Simulation summary

An ordered monolayer of the thiol C18H38S (R-SH → RS* + ½ H2, R = octadecyl) on tetragonal W2N of β-Mo2N type, bare (001) surface (Γ = 5.46 molecules nm⁻², 1/cell) was studied in rev-vdW-DF2 (remark: this kind of calculation missed its lab check; such tilts were far too large), where its chain tilt angle from the surface normal equals 22 °.
An ordered monolayer of the carboxylic acid C19H38O2 (R-COOH → RCOO* + H*, R = octadecyl, H* on a surface anion) on bare tetragonal SrTiO3(001), TiO2-ended (Γ = 3.3 molecules nm⁻², 1/cell) was studied in rev-vdW-DF2 (remark: this kind of calculation missed its lab check; such tilts were far too large), where its chain tilt angle from the surface normal equals 55 °.
Within rev-vdW-DF2, an ordered monolayer of the thiol C18H38S (R-SH → RS* + H*, R = octadecyl, H* on a surface anion) on alpha-phase Al2O3 with a clean exposed (0001) plane (Γ = 5.11 molecules nm⁻², 1/cell) (remark: this kind of calculation missed its lab check; such tilts were far too large) is found to have a chain tilt angle from the surface normal of 31 °.